CsYHgSe₃(011) in Cmcm | r2SCAN+rVV10 | E_surf 0.46 J/m²
Ti₃AlH(111) in Pm3̄m | DFT (r2SCAN) | E_surf 1.99 J/m²
ScZn₈Si₇Sb₁₆(105) in I4̄ | DFT (r2SCAN) | E_surf 0.59 J/m²
YIrSi₃(110) in I4mm | DFT (r2SCAN) | E_surf 1.47 J/m²
YNiGa(210) in Pnma, no spin | DFT (r2SCAN) | E_surf 1.39 J/m²
FeAl6 in Cmcm, (111) surface, no spin | DFT (r2SCAN) | E_surf 1.18 J/m²
NdAg₆Zn₆(101) in Immm | DFT (r2SCAN) | E_surf 1.09 J/m²
Nb₅W₄(001) in I4/mmm | DFT (r2SCAN) | E_surf 2.66 J/m²
Ge3Se4 in C2/m, (100) surface | r2SCAN+rVV10 | E_surf 0.26 J/m²
Li2Cu3Zn in R-3m, (0001) surface | DFT (r2SCAN) | E_surf 1.09 J/m²
SrSn₃Se₄(011̄5) in R3̄m | r2SCAN+rVV10 | E_surf 0.35 J/m²
Ba2Pb(AsO4)2 in R-3m, (10-11) surface | DFT (r2SCAN) (remark: perhaps lowered by a distortion) | E_surf 0.92 J/m²